According to PBEsol + Landauer transport, boron at a Σ5 coincidence-site-lattice symmetric tilt boundary in fcc Rh, (210) plane and [001] tilt axis (interstitial solute, 6.19×10¹⁴ atoms/cm²) (remark: the same calculation in r2SCAN missed its lab check on pure metals' clean boundaries; the solute changed the boundary's structure; may not be converged) has an impurity-induced excess boundary resistance (resistance × area) of 0.062 fΩ m², a RA product of 0.380 fΩ m², a mean electron reflectivity of 47.1 % and a Landauer conductance divided by cross-sectional area of 1.240 ×10¹⁵ S/m².
At the PBEsol + Landauer transport level, Cu at the symmetric (11-21)[1-100] tilt GB in Ru (hcp) (substitutional solute on the Ru site, 1.19 atoms nm⁻²) (remark: the same calculation in r2SCAN missed its lab check on pure metals' clean boundaries; may not be converged) shows an impurity-induced excess boundary resistance (resistance × area) of 0.064 fΩ m², a RA product of 0.462 fΩ m², a mean electron reflectivity of 41.9 % and a Landauer conductance divided by cross-sectional area of 0.9069 ×10¹⁵ S/m².
At the PBEsol + Landauer transport level, Si substituting for Mo at the asymmetric 60° grain boundary (-9 3 4)/(-5 -1 20) in C11b MoSi2 (3.32 antisites per square nanometer, most stable of the structures examined) (remark: the same calculation in r2SCAN missed its lab check on pure metals' clean boundaries; includes any change in the boundary's own structure; a lower structure may exist; sensitive to the cell, as the crystal has few channels) shows an impurity-induced excess boundary resistance (resistance × area) of 3.7 fΩ m².
According to PBEsol + Landauer transport, P impurity at the bcc Mo Σ5 (210)[001] symmetric tilt GB (substitutional solute on the Mo site, 1.13 atoms nm⁻²) (remark: the same calculation in r2SCAN missed its lab check on pure metals' clean boundaries; may not be converged) has an impurity-induced excess boundary resistance (resistance × area) of -0.003 fΩ m², a RA product of 0.905 fΩ m², a mean electron reflectivity of 53.1 % and a Landauer conductance divided by cross-sectional area of 0.5872 ×10¹⁵ S/m².
At the PBEsol + Landauer transport level, interstitial H at the Σ5 (210)[001] symmetric tilt grain boundary in CsCl-type RuAl (2.51 solute atoms per nm²) (remark: the same calculation in r2SCAN missed its lab check on pure metals' clean boundaries; may not be converged) shows an impurity-induced excess boundary resistance (resistance × area) of 0.18 fΩ m², a RA product of 1.88 fΩ m², a mean electron reflectivity of 71.6 % and a Landauer conductance divided by cross-sectional area of 0.3807 ×10¹⁵ S/m².
According to PBEsol + Landauer transport, S substituting for Sc at the Σ3 (112)[1-10] symmetric tilt grain boundary in L12 Al3Sc (1.22 solute atoms per nm²) (remark: the same calculation in r2SCAN missed its lab check on pure metals' clean boundaries; may not be converged) has an impurity-induced excess boundary resistance (resistance × area) of 0.17 fΩ m², a RA product of 1.91 fΩ m², a mean electron reflectivity of 51.8 % and a Landauer conductance divided by cross-sectional area of 0.2717 ×10¹⁵ S/m².
At the PBEsol + Landauer transport level, nickel replacing aluminum at an asymmetric Σ27 (1 -4 1)/(-11 -4 5) grain boundary with 35.4° misorientation in CsCl-structured NiAl (3.83 antisites per square nanometer, most stable of the structures examined) (remark: the same calculation in r2SCAN missed its lab check on pure metals' clean boundaries; includes any change in the boundary's own structure) shows an impurity-induced excess boundary resistance (resistance × area) of 0.137 fΩ m².
According to LAK + Landauer transport, interstitial O atom at the boundary between fcc Cu grains meeting on (1 -4 1)/(-11 -4 5), asymmetric Σ27, 35.4° (position 1 in the MLIP stability order of 91 sites (most stable = 1), coverage of 1.23 solute atoms per nm²) (remark: the same calculation in r2SCAN missed its lab check on pure metals' clean boundaries) has an impurity-induced excess boundary resistance (resistance × area) of 0.147 fΩ m², a RA product of 0.318 fΩ m², a mean electron reflectivity of 26.4 % and a Landauer conductance divided by cross-sectional area of 0.8302 ×10¹⁵ S/m².
At the r²SCAN + Landauer transport level, substitutional Mg (on Ti) at the (011) twin interface in Strukturbericht C54 TiSi2 (3.53 solute atoms per nm², with a the shortest axis and c the longest) (remark: this method missed its lab check on pure metals' clean boundaries; may not be converged) shows an impurity-induced excess boundary resistance (resistance × area) of 1.44 fΩ m², a RA product of 2.27 fΩ m², a mean electron reflectivity of 58.1 % and a Landauer conductance divided by cross-sectional area of 0.2564 ×10¹⁵ S/m².
At the LAK + Landauer transport level, Cl replacing Si at a (101) twin boundary in NiSi (MnP-type) (number of solute atoms per unit GB area = 0.99 nm⁻²) (remark: the same calculation in r2SCAN missed its lab check on pure metals' clean boundaries; a lower structure may exist; may not be converged) shows an impurity-induced excess boundary resistance (resistance × area) of 0.48 fΩ m², a RA product of 2.23 fΩ m², a mean electron reflectivity of 58.0 % and a Landauer conductance divided by cross-sectional area of 0.2597 ×10¹⁵ S/m².
At the LAK + Landauer transport level, C interstitial at the asymmetric Σ75 (3 -4 0)/(2 -11 10) grain boundary in fcc Ir (misorientation 52.2°) (position 3 in the MLIP stability order of 160 sites (most stable = 1), coverage of 0.9 solute atoms per nm²) (remark: the same calculation in r2SCAN missed its lab check on pure metals' clean boundaries) shows an impurity-induced excess boundary resistance (resistance × area) of 0.002 fΩ m², a RA product of 0.617 fΩ m², an average reflection probability R for electrons incident from the (3 -4 0) grain of 55.5 %, an average reflection probability R for electrons incident from the (2 -11 10) grain of 54.8 % and a Landauer conductance divided by cross-sectional area of 0.8929 ×10¹⁵ S/m².
At the LAK + Landauer transport level, O interstitial at the Σ27 boundary joining (1 -4 1) and (-11 -4 5) planes of two bcc W grains, asymmetric, misorientation 35.4° (position 1 in the MLIP stability order of 88 sites (most stable = 1), coverage of 0.78 solute atoms per nm²) (remark: the same calculation in r2SCAN missed its lab check on pure metals' clean boundaries) shows an impurity-induced excess boundary resistance (resistance × area) of 0.088 fΩ m², a RA product of 1.74 fΩ m², an average reflection probability R for electrons incident from the (1 -4 1) grain of 57.5 %, an average reflection probability R for electrons incident from the (-11 -4 5) grain of 55.8 % and a Landauer conductance divided by cross-sectional area of 0.3248 ×10¹⁵ S/m².